* the gas-phase protolysis RuCl4 + (CH3)2NNH2 → Ru(CH3N(CH3)NH)Cl3 + HCl: ωB97X-D3(BJ) (remark: a ground state's spin is unsure) Ru–Cl interatomic distance for the bond that reacts in the first reactant 2.16 Å, Mayer bond order in reactant 1 of the Ru–Cl bond involved in the reaction 1.10, Ru partial charge in the first reactant (Hirshfeld scheme) 0.51 e